Within a mean-field microkinetic model on r²SCAN+rVV10//rev-vdW-DF2 (worse than guessing on published processes), thermal ALD of NiSi on Ni/Si-terminated NiSi(111) from Ni(iPr-amd)2, then SiH3CH3 (doses: 10 Pa for 2 s then 100 Pa for 10 s, with 5 s purges, iPr-amd: N,N'-diisopropylacetamidinate) (remark: this model missed its lab check; growth from the precursor alone may be false; the precursor already loosens a ligand as it lands; the model has no sink for the precursor's carbon, so any that stays limits growth; no growth of NiSi, with solid C favoured; that may be false, as this functional puts deposition too far uphill) is found to have a net Ni GPC at 200 °C of 0.00 atoms/nm², a net Si GPC at 200 °C of 0.00 atoms/nm², a net Ni GPC at 300 °C of 0.00 atoms/nm² and a net Si GPC at 300 °C of 0.00 atoms/nm².
thermal ALD of Ni2Si on Ni-terminated δ-Ni2Si(100) (axes b < a < c) from NiCp2, then SiCl4, then H2 (doses: 10 Pa for 2 s then 100 Pa for 10 s then 100 Pa for 10 s, with 5 s purges) was studied in a mean-field microkinetic model on RPBE//rev-vdW-DF2 (worse than guessing on published processes) (remark: this model missed its lab check; the model has no sink for the precursor's carbon, so any that stays limits growth; no growth of Ni2Si; that may be false, as this functional puts deposition too far uphill), where its net Ni GPC at 100 °C equals 0.00 atoms/nm², its net Si GPC at 100 °C equals 0.00 atoms/nm², its net Ni GPC at 200 °C equals 0.00 atoms/nm², its net Si GPC at 200 °C equals 0.00 atoms/nm², its net Ni GPC at 300 °C equals 0.00 atoms/nm² and its net Si GPC at 300 °C equals 0.00 atoms/nm².
the thermal ALD cycle Ni(CH2CHCH2)2 → purge → Si3H8 → purge for NiSi2 on the Si-terminated (111) surface of NiSi2 (doses: 10 Pa for 2 s then 100 Pa for 10 s, with 5 s purges) was studied in a mean-field microkinetic model on RPBE//rev-vdW-DF2 (worse than guessing on published processes) (remark: this model missed its lab check; growth from the precursor alone may be false; the model has no sink for the precursor's carbon, so any that stays limits growth; saturation is unsure, as dense layers rebuild the surface; unlimited, CVD-like growth from an endless supply of gas, off the film's composition), where its net Ni GPC at 400 °C equals 1200 atoms/nm² and its net Si GPC at 400 °C equals 0.00 atoms/nm².